First-principles data

When a neutral magnesium monovacancy (V_Mg) (site 2 of 2) in monoclinic MgCd2S3 (Cm) (calculated in a cell of 36 atoms) is calculated with r²SCAN, the average outward movement of the atoms coordinating the defect site is 0.049 Å and the max. displacement of host atoms is 0.143 Å.

When neutral silver on the cesium site (Ag_Cs) in cubic Cs2LuAgCl6 (Fm-3m) (calculated in a cell of 40 atoms) is calculated with r²SCAN, the average outward movement of the atoms coordinating the defect site is -0.013 Å and the max. displacement of host atoms is 0.820 Å.

When a neutral nitrogen monovacancy (V_N) in trigonal K2NaAg3C6N6 (P-31m) (calculated in a cell of 36 atoms) is calculated with r²SCAN, the average outward movement of the atoms coordinating the defect site is -0.261 Å and the max. displacement of host atoms is 0.275 Å.

When a neutral iridium monovacancy (V_Ir) (next to 10 Ir and 2 Mo) in cubic MoIr7 (Fm-3m) (calculated in a cell of 32 atoms) is calculated with r²SCAN, the average outward movement of the atoms coordinating the defect site is -0.027 Å and the max. displacement of host atoms is 0.095 Å.

We ran r²SCAN on a neutral hafnium monovacancy (V_Hf) in tetragonal HfNi2Si2 (P4/nmm) (calculated in a cell of 40 atoms) and found that its average outward movement of the atoms coordinating the defect site is -0.002 Å and its max. displacement of host atoms is 0.050 Å.

We ran r²SCAN on a neutral Na vacancy in NaN3 (R-3m) (32-atom cell) and found that its average outward movement of the atoms coordinating the defect site is 0.189 Å and its max. displacement of host atoms is 0.198 Å.

When a neutral tin monovacancy (V_Sn) in trigonal Ba3AlSn2O9 (P-3m1) (calculated in a cell of 30 atoms) is calculated with r²SCAN, the average outward movement of the atoms coordinating the defect site is 0.187 Å and the max. displacement of host atoms is 0.263 Å.

When a neutral silver monovacancy (V_Ag) (10-fold site) in monoclinic SrAg8Ga4 (C2/m) (calculated in a cell of 26 atoms) is calculated with r²SCAN, the average outward movement of the atoms coordinating the defect site is -0.052 Å and the max. displacement of host atoms is 0.148 Å.

We ran r²SCAN on a neutral Ti-on-Zr antisite (site 1 of 2) in Zr4TiC5 (R-3m) (30-atom cell) and found that its average outward movement of the atoms coordinating the defect site is -0.058 Å and its max. displacement of host atoms is 0.064 Å.

When neutral indium on the gallium site (In_Ga) in trigonal ordered In0.5Ga0.5F3 (P-31c) (calculated in a cell of 48 atoms) is calculated with r²SCAN, the average outward movement of the atoms coordinating the defect site is 0.171 Å and the max. displacement of host atoms is 0.180 Å.

We ran r²SCAN on neutral silver on the scandium site (Ag_Sc) (8-fold site) in rhombohedral Sc4Ag2CuAl (R-3m) (calculated in a cell of 32 atoms) and found that its average outward movement of the atoms coordinating the defect site is -0.018 Å and its max. displacement of host atoms is 0.223 Å.

We ran r²SCAN on a neutral nitrogen monovacancy (V_N) (site 3 of 3) in rhombohedral Zr4NbN5 (R-3m) (calculated in a cell of 30 atoms) and found that its average outward movement of the atoms coordinating the defect site is 0.058 Å and its max. displacement of host atoms is 0.063 Å.